| compound | case | functional | remark | result |
|---|---|---|---|---|
| amorphous In-Zn-O with In:Zn = 1:2 | O atom (bonded to 4 Zn; 3.17 Å from the defect) at interstitial H (charge +1; as a hydroxyl; nearest metals Zn at 2.5 Å, Zn at 2.6 Å, Zn at 2.6 Å, Zn at 2.7 Å and Zn at 2.9 Å) | HSE06 on r2SCAN geometries | such values missed their lab check; a learned potential made the glass | nuclear quadrupole coupling constant C_Q of ¹⁷O 2.09 MHz |
| Ni(cyclo[CCHCHCHCH])(CH2CHCH2)* → Ni(CH2CHCH2)* + cyclo[CCHCHCHCH]* on Al-terminated Ni2Al3(10-11) | - | rev-vdW-DF2 | this method puts whole depositions too far uphill; an adsorbate's ring lies on the surface, and has nearly left its metal | energy of reaction with all species adsorbed separately -0.26 eV |